Calculated properties

amorphous InGaZnO4 (cooled at 3 K/ps), Ga atom (bonded to 5 O; 3.07 Å from the defect) at an O vacancy (charge +2; the missing O was bonded to 1 Ga and 2 Zn; nearest metals Zn at 2.1 Å, Ga at 2.1 Å, Zn at 2.9 Å, In at 2.9 Å and Ga at 3.1 Å) by HSE06 on r2SCAN geometries (remark: such values missed their lab check; a learned potential made the glass; includes a lasting rearrangement of the glass) => quadrupole interaction constant C_Q of the ⁷¹Ga nucleus -15.9 MHz
Ga-Zn-O in the amorphous phase (Ga:Zn at. ratio 5:1), Ga atom (bonded to 4 O at 1.83 to 1.90 Å), melt-quench model no. 4, without defects by HSE06 on r2SCAN geometries (remark: such values missed their lab check; a learned potential made the glass) => quadrupole interaction constant C_Q of the ⁷¹Ga nucleus 27.8 MHz
Ga-Zn-O in the amorphous phase (Ga:Zn at. ratio 2:1), Ga atom (bonded to 4 O at 1.79 to 1.89 Å) (the higher in coupling of 2 such), melt-quench model no. 3, without defects by HSE06 on r2SCAN geometries (remark: such values missed their lab check; a learned potential made the glass) => quadrupole interaction constant C_Q of the ⁷¹Ga nucleus -13.6 MHz
In-Ga-Zn oxide (amorphous, 2:3:1 metal atomic ratio), Ga atom (bonded to 5 O; 2.83 Å from the defect) at interstitial H (charge +1; as a hydroxyl; nearest metals Ga at 2.4 Å, In at 2.5 Å, Ga at 2.5 Å, Ga at 2.8 Å and Ga at 3.0 Å) by LAK on r2SCAN geometries (remark: such values missed their lab check; a learned potential made the glass; includes a lasting rearrangement of the glass) => quadrupole interaction constant C_Q of the ⁷¹Ga nucleus -6.7 MHz
Ga-Zn-O in the amorphous phase (Ga:Zn at. ratio 1:2), Ga atom (bonded to 4 O; 3.35 Å from the defect) at an O vacancy holding one H (charge +1; as H on metal; the missing O was bonded to 1 Ga and 3 Zn; nearest metals Ga at 1.8 Å, Zn at 2.0 Å, Zn at 2.3 Å, Zn at 3.1 Å and Ga at 3.4 Å) by r²SCAN (remark: such values missed their lab check; a learned potential made the glass; includes a lasting rearrangement of the glass) => quadrupole interaction constant C_Q of the ⁷¹Ga nucleus 15.9 MHz, electric-field-gradient (EFG) asymmetry η 0.27
In-Ga-O in the amorphous phase (In:Ga at. ratio 1:5), Ga atom (bonded to 4 O; 3.30 Å from the defect) at interstitial H (charge +1; as a hydroxyl; nearest metals Ga at 2.4 Å, Ga at 2.6 Å, Ga at 2.9 Å, Ga at 2.9 Å and In at 3.1 Å) by HSE06 on r2SCAN geometries (remark: such values missed their lab check; a learned potential made the glass; includes a lasting rearrangement of the glass) => quadrupole interaction constant C_Q of the ⁷¹Ga nucleus 34.2 MHz
amorphous In-Ga-Zn oxide (In:Ga:Zn = 2:1:2), Ga atom (bonded to 4 O; 2.70 Å from the defect) at interstitial H (charge -1; as H on metal; nearest metals In at 1.8 Å, In at 2.2 Å, Ga at 2.7 Å, Zn at 2.8 Å and Ga at 2.9 Å) by LAK on r2SCAN geometries (remark: such values missed their lab check; a learned potential made the glass; usually not the lowest form at this charge) => quadrupole interaction constant C_Q of the ⁷¹Ga nucleus 21.2 MHz
In-Ga-Zn oxide (amorphous, 1:4:1 metal atomic ratio), Ga atom (bonded to 5 O; 2.38 Å from the defect) (the lower in coupling of 2 such) at interstitial H (charge +1; as a hydroxyl; nearest metals Ga at 2.4 Å, Ga at 2.4 Å, Zn at 2.4 Å, Ga at 2.8 Å and Zn at 3.1 Å) by HSE06 on r2SCAN geometries (remark: such values missed their lab check; a learned potential made the glass) => quadrupole interaction constant C_Q of the ⁷¹Ga nucleus -8.8 MHz
In-Ga-Zn oxide (amorphous, 3:2:1 metal atomic ratio), Ga atom (bonded to 4 O; 3.93 Å from the defect) at interstitial H (charge -1; as a hydroxyl; nearest metals Ga at 2.3 Å, Zn at 2.6 Å, In at 2.7 Å, Ga at 2.7 Å and Ga at 3.0 Å) by HSE06 on r2SCAN geometries (remark: such values missed their lab check; a learned potential made the glass; it may ionize in a larger cell; metals trap two of the electrons, and in HSE06 such forms are almost never as stable as charge +1) => quadrupole interaction constant C_Q of the ⁷¹Ga nucleus -17.5 MHz
non-crystalline Ga2O3, Ga atom (bonded to 5 O; 2.92 Å from the defect) at an O vacancy holding one H (charge -1; as H on metal; the missing O was bonded to 3 Ga; nearest metals Ga at 1.5 Å, Ga at 1.7 Å, Ga at 2.0 Å, Ga at 3.1 Å and Ga at 3.3 Å) by HSE06 on r2SCAN geometries (remark: such values missed their lab check; a learned potential made the glass; metals trap two of the electrons) => quadrupole interaction constant C_Q of the ⁷¹Ga nucleus -16.8 MHz
In-Ga-Zn oxide (amorphous, 1:3:6 metal atomic ratio), Ga atom (with a share of the trapped electrons; neighbours O at 1.88, 1.89 and 1.96 Å; nearest metal Ga at 2.39 Å; 1.73 Å from the defect) at an O vacancy with one H 3.7 Å away (charge -1; as H on metal; the missing O was bonded to 1 Ga and 3 Zn; the metals nearest to the vacant site are Ga at 1.3 Å, Ga at 1.7 Å, Zn at 2.3 Å, Zn at 3.3 Å and Zn at 3.4 Å) by HSE06 on r2SCAN geometries (remark: such values missed their lab check; a learned potential made the glass; metals trap two of the electrons, and in HSE06 such forms are almost never as stable as charge +1) => quadrupole interaction constant C_Q of the ⁷¹Ga nucleus -28.5 MHz, electric-field-gradient (EFG) asymmetry η 0.34
In-Ga-O in the amorphous phase (In:Ga at. ratio 1:1), Ga atom (bonded to 4 O; 2.98 Å from the defect) at an O vacancy holding two H (charge 0; as two H on metals; the missing O was bonded to 3 Ga; nearest metals Ga at 1.6 Å, Ga at 2.1 Å, Ga at 2.4 Å, In at 3.3 Å and Ga at 3.4 Å) by r²SCAN (remark: such values missed their lab check; a learned potential made the glass; includes a lasting rearrangement of the glass; the sign means little, as η is near 1) => quadrupole interaction constant C_Q of the ⁷¹Ga nucleus -16.0 MHz, electric-field-gradient (EFG) asymmetry η 1
In-Ga-O in the amorphous phase (In:Ga at. ratio 1:2), Ga atom (bonded to 4 O; 2.60 Å from the defect) at interstitial H (charge -1; as a hydroxyl; nearest metals Ga at 2.4 Å, Ga at 2.5 Å, Ga at 2.6 Å, Ga at 2.6 Å and In at 2.8 Å) by LAK on r2SCAN geometries (remark: such values missed their lab check; a learned potential made the glass; metals trap two of the electrons, and in HSE06 such forms are almost never as stable as charge +1; includes a lasting rearrangement of the glass) => quadrupole interaction constant C_Q of the ⁷¹Ga nucleus -23.1 MHz
In-Ga-Zn oxide (amorphous, 5:1:6 metal atomic ratio), Ga atom (bonded to 4 O at 1.83 to 1.90 Å), melt-quench model no. 5, without defects by HSE06 on r2SCAN geometries (remark: such values missed their lab check; a learned potential made the glass) => quadrupole interaction constant C_Q of the ⁷¹Ga nucleus -11.0 MHz
Ga-Zn-O in the amorphous phase (Ga:Zn at. ratio 1:1), Ga atom (bonded to 4 O; 3.54 Å from the defect) at interstitial H (charge -1; as H on metal; nearest metals Zn at 1.6 Å, Zn at 2.2 Å, Zn at 2.4 Å, Zn at 2.8 Å and Ga at 2.8 Å) by r²SCAN (remark: such values missed their lab check; a learned potential made the glass; usually not the lowest form at this charge; includes a lasting rearrangement of the glass) => quadrupole interaction constant C_Q of the ⁷¹Ga nucleus 25.4 MHz, electric-field-gradient (EFG) asymmetry η 0.46
In-Ga-O in the amorphous phase (In:Ga at. ratio 2:1), Ga atom (bonded to 5 O at 1.82 to 2.13 Å), melt-quench model no. 8, without defects by HSE06 on r2SCAN geometries (remark: such values missed their lab check; a learned potential made the glass) => quadrupole interaction constant C_Q of the ⁷¹Ga nucleus -23.9 MHz
amorphous Ga-Zn oxide (Ga:Zn = 1:5), Ga atom (neighbours O at 1.82, 1.84 and 1.85 Å; H at 1.64 Å; nearest metal Zn at 2.89 Å; 1.64 Å from the defect) at an O vacancy holding one H (charge +1; as H on metal; the missing O was bonded to 1 Ga and 3 Zn; nearest metals Ga at 1.7 Å, Zn at 2.0 Å, Zn at 2.3 Å, Zn at 2.4 Å and Zn at 3.4 Å) by HSE06 on r2SCAN geometries (remark: such values missed their lab check; a learned potential made the glass) => quadrupole interaction constant C_Q of the ⁷¹Ga nucleus 9.6 MHz, electric-field-gradient (EFG) asymmetry η 0.61
In-Ga-Zn oxide (amorphous, 1:1:2 metal atomic ratio), Ga atom (bonded to 4 O; 1.55 Å from the defect) at an O vacancy (charge 0; the missing O was bonded to 2 In and 1 Ga; nearest metals Ga at 1.5 Å, In at 1.7 Å, In at 2.2 Å, Ga at 3.3 Å and Ga at 3.5 Å) by LAK on r2SCAN geometries (remark: such values missed their lab check; a learned potential made the glass) => quadrupole interaction constant C_Q of the ⁷¹Ga nucleus 6.5 MHz
amorphous In-Ga-Zn oxide (In:Ga:Zn = 1:2:1), Ga atom (bonded to 4 O; 2.94 Å from the defect) at an O vacancy holding two H (charge +2; as one H on metal and a hydroxyl; the missing O was bonded to 2 Ga and 1 Zn; nearest metals Ga at 1.7 Å, Zn at 2.1 Å, Ga at 2.9 Å, Ga at 3.1 Å and Zn at 3.3 Å) by LAK on r2SCAN geometries (remark: such values missed their lab check; a learned potential made the glass; includes a lasting rearrangement of the glass) => quadrupole interaction constant C_Q of the ⁷¹Ga nucleus -16.4 MHz